Computed values

We ran r²SCAN+rVV10 on Hg2ZnS3 in Cmc21 and found that its formation energy is -0.45 eV/atom. When PbBi4Si5O18 in Pm is calculated with DFT-r2SCAN, the formation energy is -2.18 eV/atom. When Tl3BiSe3 in R3m is calculated with DFT-r2SCAN, the density is 7.84 g/cm^3, the energy above the convex hull of competing phases is 51 meV/atom and the cohesive energy is 2.73 eV/atom. When In2Cr3O12 in R-3 is calculated with DFT-r2SCAN, the shear modulus is 16 GPa and the modulus of elasticity in tension is 38 GPa. We ran r²SCAN+U ΔSCF, scaled to measurement on BaSrSiO4 in P3 (remark: in a strongly distorted host) and found that its estimated energy of the first Ce³⁺ 4f–5d absorption band is 3.33 eV. We ran r²SCAN+D4 on the (01-12) surface of Bi3SBr7 in P3m1 and found that its surface energy per unit area is 0.17 J m⁻². When ordered Tl3CdBr1.5Cl3.5 in Cm is calculated with r²SCAN+rVV10, the shear modulus is 9 GPa and the modulus of elasticity in tension is 23 GPa. When Li7Ag32AuF40 in P1 is calculated with DFT-r2SCAN, the volume per atom is 13.1 Å³/atom. When the H_i defect in CdBeSe2 in Pna2_1 is calculated with r²SCAN, against HSE06's band edges, the depth of the donor charge transition level from the CBM is 1.17 eV, the distance of the deepest charge transition level from the closer band edge is 1.17 eV, the acceptor level position above Ev is 1.65 eV and the ΔE_form(H_i, q = +1) at the VBM is 0.68 eV. We ran HSE06 with spin-orbit coupling on CaSnTe2 in Fd-3m and found that its difference between the direct and fundamental band gaps (HSE06+SOC) is 0.00 eV and its Eg(HSE06) − Eg(HSE06+SOC) is 0.14 eV. When LiLaAlPN4 in I-4 is calculated with DFT-HSE06, the calculated energy band gap is 4.29 eV. We ran r²SCAN+rVV10 on NaAlTeS in C2/c and found that its magnetic moment per atom is 0.00 μB/atom. We ran RPBE on the (201) surface of Ta3GaGe4As in C2 (slab: large) and found that its E_ads(H) from RPBE is -0.16 eV, its E_ads(N) from RPBE is -0.56 eV and its hydrogen adsorption energy minus nitrogen adsorption energy calculated with the RPBE functional is 0.40 eV. When CuScTi9O20 in C2/m is calculated with DFT-r2SCAN, the density is 3.87 g/cm^3, the energy above the convex hull of competing phases is 26 meV/atom and the cohesive energy is 6.66 eV/atom. We ran DFT-r2SCAN on Na8GdGa6Ge5O24(CH4)(BH4) in P2 and found that its volume per atom is 14.7 Å³/atom. We ran DFT-r2SCAN on YThBe2Si2 in P-3m1 and found that its compression modulus is 106 GPa. We ran r²SCAN+rVV10 on K2Ba in P6_3/mmc and found that its density is 1.67 g/cm^3, its cohesive energy is 1.31 eV/atom and its density of states at the Fermi level is 0.756 per eV per atom. When the (131) surface of TaGa2 in Cmcm is calculated with DFT-r2SCAN, the surface energy per unit area is 1.64 J m⁻². When a neutral O vacancy in Cu16Ta9Nb6WO48 in C2 is calculated with DFT-r2SCAN, the change in net magnetic moment per vacancy is 0.00 μ_B. When Ta28O33 in Amm2 is calculated with DFT-r2SCAN, the density is 12.39 g/cm^3, the energy above the convex hull of competing phases is 83 meV/atom, the cohesive energy is 7.47 eV/atom and the density of states at the Fermi level is 0.22 per eV per atom. When MnGa3Nb11WO36 in P1 is calculated with DFT-r2SCAN, the volume per atom is 11.8 Å³/atom. We ran DFT-PBEsol on the (012) surface of La2AcS4 in Cmcm and found that its surface energy per unit area is 0.65 J m⁻². We ran DFT-r2SCAN on Sc11V8C19 in R3m and found that its shear modulus is 109 GPa and its modulus of elasticity in tension is 270 GPa. We ran r²SCAN+rVV10 on the neutral V_B defect in MgB2N2 in R-3m and found that its change in net magnetic moment per vacancy is 0.00 μ_B. We ran r²SCAN+rVV10 on Nb3Mo3Te8 in R3 and found that its formation energy is -0.36 eV/atom. When the (02-21) surface of Zr2W3Re in R-3m is calculated with DFT (LDA), the vacuum work function is 4.45 eV. When Li4Mg24Zn8Hf3O40 in P1 is calculated with DFT-HSE06, the calculated energy band gap is 5.23 eV. When AuZn (Pm-3m) is measured, the formation enthalpy is -46.1 kJ/mol (298 K). We ran DFT-r2SCAN on B2 AuZn in Pm-3m and found that its formation energy is -0.22 eV/atom. When the (112) surface of Rb2VSe3 in Cmcm is calculated with r²SCAN+rVV10, the surface energy per unit area is 0.30 J m⁻². When Ti8C3N4 in P4_332 is calculated with DFT-PBEsol, the phonon-limited resistivity along the most conductive direction at 300 K is 78.88 μΩ·cm, the ratio of the resistivity along the least conductive direction to that along the most conductive is 1.00, the resistivity due to phonon scattering at 77 K, calculated with Ziman's formula is 3.97 μΩ·cm, the temperature coefficient of resistivity (TCR) due to electron-phonon scattering at 300 K is 0.506 % per K, the electron momentum relaxation time at 300 K (Drude model) is 22.1 fs and the Drude plasma frequency ωp from PBEsol is 1.68 eV. When the (110) surface of Li2Te2O5 (lithium ditellurite) in Pbcn (slab: large) is calculated with the study of adsorption in HSE06+D4 (starting from r²SCAN's structures), the E_ads of OH (HSE06+D4) is 1.83 eV. When CdSiP2 in I-42d is calculated with DFT-r2SCAN, the volume per atom is 21.2 Å³/atom.